Relaxed structures from a DFT study of PdSi (Pnma); MnP-type structure, axes b < a < c, in shear on (101) along [010]

They can include metastable forms, forms that only their symmetry keeps from distorting, and reference structures, such as a clean host or a free molecule. Many lattices were held, and may come from another functional.

The crystal (PdSi), relaxed in r2SCAN with its shear strain held at 1.4% and its other strains free:
{"group": "P-1", "cell": {"a": 3.454, "b": 5.581, "c": 6.129, "alpha": 89.99, "beta": 89.48, "gamma": 89.39}, "sites": [["Pd", "2i", 0.2486, 0.0027, 0.1912], ["Pd", "2i", 0.2504, 0.5027, 0.3088], ["Si", "2i", 0.2471, 0.6759, 0.9276], ["Si", "2i", 0.2518, 0.176, 0.5724]]}

The crystal (PdSi), relaxed in r2SCAN with its shear strain held at 3.5% and its other strains free:
{"group": "P-1", "cell": {"a": 3.454, "b": 5.585, "c": 6.133, "alpha": 89.96, "beta": 88.69, "gamma": 88.48}, "sites": [["Pd", "2i", 0.2466, 0.0024, 0.1913], ["Pd", "2i", 0.2508, 0.5026, 0.3088], ["Si", "2i", 0.2429, 0.6758, 0.9279], ["Si", "2i", 0.2545, 0.1761, 0.5723]]}

The crystal (PdSi), relaxed in r2SCAN with its shear strain held at 7% and its other strains free:
{"group": "P-1", "cell": {"a": 3.451, "b": 5.598, "c": 6.149, "alpha": 89.87, "beta": 87.39, "gamma": 86.96}, "sites": [["Pd", "2i", 0.243, 0.0014, 0.1915], ["Pd", "2i", 0.2516, 0.5018, 0.3088], ["Si", "2i", 0.2355, 0.6751, 0.9294], ["Si", "2i", 0.2593, 0.1764, 0.572]]}

The crystal (PdSi), relaxed in r2SCAN with its shear strain held at 10.5% and its other strains free:
{"group": "P-1", "cell": {"a": 3.441, "b": 5.62, "c": 6.185, "alpha": 89.68, "beta": 86.13, "gamma": 85.45}, "sites": [["Pd", "2i", 0.2403, 0.9993, 0.1919], ["Pd", "2i", 0.2512, 0.5002, 0.3083], ["Si", "2i", 0.2278, 0.6743, 0.9318], ["Si", "2i", 0.2637, 0.1767, 0.5712]]}

The crystal (PdSi), relaxed in r2SCAN with its shear strain held at 17.5% and its other strains free:
{"group": "P-1", "cell": {"a": 3.318, "b": 5.682, "c": 6.511, "alpha": 87.72, "beta": 83.1, "gamma": 83.21}, "sites": [["Pd", "2i", 0.192, 0.4909, 0.2911], ["Pd", "2i", 0.2713, 0.997, 0.1978], ["Si", "2i", 0.236, 0.17, 0.5546], ["Si", "2i", 0.2388, 0.6875, 0.9397]]}

The crystal (PdSi), relaxed in r2SCAN with its shear strain held at 12.25% and its other strains free:
{"group": "P-1", "cell": {"a": 3.412, "b": 5.645, "c": 6.235, "alpha": 89.52, "beta": 85.51, "gamma": 84.72}, "sites": [["Pd", "2i", 0.2402, 0.9981, 0.1923], ["Pd", "2i", 0.2487, 0.4989, 0.3073], ["Si", "2i", 0.2249, 0.6746, 0.9343], ["Si", "2i", 0.2649, 0.1768, 0.5695]]}

The crystal (PdSi), relaxed in r2SCAN with its shear strain held at 15.75% and its other strains free:
{"group": "P-1", "cell": {"a": 3.329, "b": 5.702, "c": 6.404, "alpha": 88.53, "beta": 84.13, "gamma": 83.5}, "sites": [["Pd", "2i", 0.2185, 0.493, 0.2984], ["Pd", "2i", 0.2554, 0.997, 0.1949], ["Si", "2i", 0.2317, 0.6814, 0.9392], ["Si", "2i", 0.2505, 0.1731, 0.5609]]}

The crystal (PdSi), relaxed in r2SCAN with its shear strain held at 14% and its other strains free:
{"group": "P-1", "cell": {"a": 3.369, "b": 5.678, "c": 6.305, "alpha": 89.28, "beta": 84.9, "gamma": 84.02}, "sites": [["Pd", "2i", 0.2417, 0.9967, 0.1928], ["Pd", "2i", 0.2435, 0.4969, 0.3055], ["Si", "2i", 0.2228, 0.6756, 0.9374], ["Si", "2i", 0.2647, 0.1764, 0.5668]]}

The crystal (PdSi), relaxed in PBEsol with its shear strain held at 1.4% and its other strains free:
{"group": "P-1", "cell": {"a": 3.442, "b": 5.558, "c": 6.084, "alpha": 89.99, "beta": 89.46, "gamma": 89.4}, "sites": [["Pd", "2i", 0.249, 0.0051, 0.1898], ["Pd", "2i", 0.2504, 0.5051, 0.3102], ["Si", "2i", 0.2472, 0.6766, 0.9259], ["Si", "2i", 0.2517, 0.1766, 0.5741]]}

The crystal (PdSi), relaxed in PBEsol with its shear strain held at 3.5% and its other strains free:
{"group": "P-1", "cell": {"a": 3.442, "b": 5.561, "c": 6.089, "alpha": 89.96, "beta": 88.64, "gamma": 88.53}, "sites": [["Pd", "2i", 0.2475, 0.0048, 0.1899], ["Pd", "2i", 0.2513, 0.5049, 0.3102], ["Si", "2i", 0.2428, 0.6765, 0.9263], ["Si", "2i", 0.2544, 0.1768, 0.574]]}

The crystal (PdSi), relaxed in PBEsol with its shear strain held at 7% and its other strains free:
{"group": "P-1", "cell": {"a": 3.434, "b": 5.575, "c": 6.111, "alpha": 89.86, "beta": 87.28, "gamma": 87.07}, "sites": [["Pd", "2i", 0.245, 0.0039, 0.1902], ["Pd", "2i", 0.2528, 0.5043, 0.3102], ["Si", "2i", 0.2354, 0.6761, 0.9281], ["Si", "2i", 0.2591, 0.1771, 0.5734]]}

The crystal (PdSi), relaxed in PBEsol with its shear strain held at 10.5% and its other strains free:
{"group": "P-1", "cell": {"a": 3.412, "b": 5.597, "c": 6.165, "alpha": 89.66, "beta": 85.95, "gamma": 85.63}, "sites": [["Pd", "2i", 0.244, 0.0021, 0.1909], ["Pd", "2i", 0.2528, 0.5028, 0.3096], ["Si", "2i", 0.2277, 0.6759, 0.9315], ["Si", "2i", 0.2631, 0.1777, 0.5719]]}

The crystal (PdSi), relaxed in PBEsol with its shear strain held at 14% and its other strains free:
{"group": "P-1", "cell": {"a": 3.321, "b": 5.644, "c": 6.318, "alpha": 89.24, "beta": 84.49, "gamma": 84.43}, "sites": [["Pd", "2i", 0.2479, 0.5005, 0.3072], ["Pd", "2i", 0.248, 0.0004, 0.1925], ["Si", "2i", 0.2222, 0.6784, 0.9385], ["Si", "2i", 0.2666, 0.1786, 0.5665]]}

The crystal (PdSi), relaxed in PBEsol with its shear strain held at 17.5% and its other strains free:
{"group": "P-1", "cell": {"a": 3.244, "b": 5.64, "c": 6.545, "alpha": 88.1, "beta": 82.18, "gamma": 84.16}, "sites": [["Pd", "2i", 0.2119, 0.4949, 0.295], ["Pd", "2i", 0.2754, 0.9993, 0.1992], ["Si", "2i", 0.223, 0.6897, 0.9431], ["Si", "2i", 0.2565, 0.1787, 0.5562]]}

The crystal (PdSi), relaxed in PBEsol with its shear strain held at 12.25% and its other strains free:
{"group": "P-1", "cell": {"a": 3.349, "b": 5.633, "c": 6.256, "alpha": 89.44, "beta": 85.22, "gamma": 85.04}, "sites": [["Pd", "2i", 0.2463, 0.0014, 0.1918], ["Pd", "2i", 0.2503, 0.5018, 0.3083], ["Si", "2i", 0.2254, 0.6775, 0.9358], ["Si", "2i", 0.2649, 0.1783, 0.5683]]}

The crystal (PdSi), relaxed in PBEsol with its shear strain held at 16.63% and its other strains free:
{"group": "P-1", "cell": {"a": 3.258, "b": 5.643, "c": 6.488, "alpha": 88.45, "beta": 82.81, "gamma": 84.16}, "sites": [["Pd", "2i", 0.2253, 0.497, 0.2992], ["Pd", "2i", 0.2663, 0.0003, 0.1971], ["Si", "2i", 0.2228, 0.6863, 0.9427], ["Si", "2i", 0.2612, 0.1789, 0.5592]]}

The crystal (PdSi), relaxed in PBEsol with its shear strain held at 16.19% and its other strains free:
{"group": "P-1", "cell": {"a": 3.269, "b": 5.649, "c": 6.446, "alpha": 88.65, "beta": 83.25, "gamma": 84.05}, "sites": [["Pd", "2i", 0.2349, 0.4982, 0.3024], ["Pd", "2i", 0.2598, 0.0006, 0.1955], ["Si", "2i", 0.2226, 0.6836, 0.9424], ["Si", "2i", 0.2642, 0.1789, 0.5616]]}

The crystal (PdSi), relaxed in PBEsol with its shear strain held at 15.75% and its other strains free:
{"group": "P-1", "cell": {"a": 3.279, "b": 5.651, "c": 6.418, "alpha": 88.79, "beta": 83.53, "gamma": 84.09}, "sites": [["Pd", "2i", 0.2381, 0.4988, 0.3036], ["Pd", "2i", 0.2562, 0.0005, 0.1947], ["Si", "2i", 0.2226, 0.6822, 0.9417], ["Si", "2i", 0.2655, 0.1789, 0.5628]]}

The crystal (PdSi), relaxed in RPBE with its shear strain held at 1.4% and its other strains free:
{"group": "P-1", "cell": {"a": 3.467, "b": 5.668, "c": 6.236, "alpha": 89.99, "beta": 89.47, "gamma": 89.39}, "sites": [["Pd", "2i", 0.2488, 0.0033, 0.1913], ["Pd", "2i", 0.2502, 0.5033, 0.3087], ["Si", "2i", 0.2472, 0.6763, 0.929], ["Si", "2i", 0.2518, 0.1763, 0.5711]]}

The crystal (PdSi), relaxed in RPBE with its shear strain held at 3.5% and its other strains free:
{"group": "P-1", "cell": {"a": 3.465, "b": 5.672, "c": 6.242, "alpha": 89.96, "beta": 88.68, "gamma": 88.5}, "sites": [["Pd", "2i", 0.2467, 0.003, 0.1914], ["Pd", "2i", 0.2509, 0.5031, 0.3086], ["Si", "2i", 0.2428, 0.6761, 0.9294], ["Si", "2i", 0.2546, 0.1764, 0.5709]]}

The crystal (PdSi), relaxed in RPBE with its shear strain held at 7% and its other strains free:
{"group": "P-1", "cell": {"a": 3.453, "b": 5.689, "c": 6.27, "alpha": 89.84, "beta": 87.36, "gamma": 87.0}, "sites": [["Pd", "2i", 0.2439, 0.0018, 0.1918], ["Pd", "2i", 0.2511, 0.5022, 0.3084], ["Si", "2i", 0.2355, 0.6758, 0.9312], ["Si", "2i", 0.2592, 0.1767, 0.5701]]}

The crystal (PdSi), relaxed in RPBE with its shear strain held at 10.5% and its other strains free:
{"group": "P-1", "cell": {"a": 3.393, "b": 5.74, "c": 6.36, "alpha": 89.62, "beta": 86.13, "gamma": 85.51}, "sites": [["Pd", "2i", 0.2433, 0.9998, 0.1925], ["Pd", "2i", 0.2486, 0.5003, 0.3073], ["Si", "2i", 0.2291, 0.6763, 0.9358], ["Si", "2i", 0.2626, 0.1773, 0.5669]]}

The crystal (PdSi), relaxed in RPBE with its shear strain held at 14% and its other strains free:
{"group": "P-1", "cell": {"a": 3.365, "b": 5.757, "c": 6.448, "alpha": 89.2, "beta": 84.78, "gamma": 84.15}, "sites": [["Pd", "2i", 0.2428, 0.4977, 0.3052], ["Pd", "2i", 0.2446, 0.998, 0.1932], ["Si", "2i", 0.224, 0.6771, 0.9399], ["Si", "2i", 0.2643, 0.1768, 0.5643]]}

The crystal (PdSi), relaxed in RPBE with its shear strain held at 17.5% and its other strains free:
{"group": "P-1", "cell": {"a": 3.316, "b": 5.773, "c": 6.632, "alpha": 87.72, "beta": 82.99, "gamma": 83.32}, "sites": [["Pd", "2i", 0.195, 0.4912, 0.2919], ["Pd", "2i", 0.2719, 0.9968, 0.1981], ["Si", "2i", 0.2355, 0.6878, 0.9419], ["Si", "2i", 0.2392, 0.1719, 0.5532]]}

The crystal (PdSi), relaxed in RPBE with its shear strain held at 12.25% and its other strains free:
{"group": "P-1", "cell": {"a": 3.384, "b": 5.747, "c": 6.395, "alpha": 89.45, "beta": 85.45, "gamma": 84.81}, "sites": [["Pd", "2i", 0.2431, 0.9989, 0.1929], ["Pd", "2i", 0.2471, 0.4992, 0.3065], ["Si", "2i", 0.2258, 0.6763, 0.9377], ["Si", "2i", 0.2641, 0.1771, 0.5659]]}

The crystal (PdSi), relaxed in RPBE with its shear strain held at 15.75% and its other strains free:
{"group": "P-1", "cell": {"a": 3.33, "b": 5.776, "c": 6.535, "alpha": 88.57, "beta": 83.95, "gamma": 83.67}, "sites": [["Pd", "2i", 0.2255, 0.4949, 0.3], ["Pd", "2i", 0.255, 0.9979, 0.1952], ["Si", "2i", 0.2285, 0.6817, 0.9418], ["Si", "2i", 0.2563, 0.1752, 0.5598]]}

The crystal (PdSi), relaxed in RPBE with its shear strain held at 14.87% and its other strains free:
{"group": "P-1", "cell": {"a": 3.35, "b": 5.771, "c": 6.477, "alpha": 89.02, "beta": 84.45, "gamma": 83.82}, "sites": [["Pd", "2i", 0.2382, 0.4966, 0.3037], ["Pd", "2i", 0.2469, 0.9976, 0.1938], ["Si", "2i", 0.2239, 0.6782, 0.9409], ["Si", "2i", 0.2624, 0.1763, 0.5629]]}
